DFT results

With LDA+SOC, we obtain for SiGa (Pm-3m) an average electron speed at the Fermi level of 14.56 10⁵ m/s. Calculations on In2NSb (P3m1) with PBE+D3 (remark: doubtful) yield an average electron speed at the Fermi level of 4.524 10⁵ m/s. With LDA, we obtain for CoRu (P63/mmc) (remark: doubtful) an average electron speed at the Fermi level of 2.968 10⁵ m/s. With r2SCAN, we obtain for LaIn3 (Pm-3m) (remark: doubtful) an average electron speed at the Fermi level of 6.166 10⁵ m/s. Calculations on germanium (Ge) (P6_3/mmc) with AM05 (remark: doubtful) yield an average electron speed at the Fermi level of 12.62 10⁵ m/s. With optB86b-vdW, we obtain for AgGaSeTe (P4mm) an average electron speed at the Fermi level of 5.531 10⁵ m/s. With rSCAN, we obtain for Bi (P4/nmm) an average electron speed at the Fermi level of 11.79 10⁵ m/s. With rev-vdW-DF2, we obtain for CuInSi (I4mm) (remark: doubtful) an average electron speed at the Fermi level of 10.21 10⁵ m/s.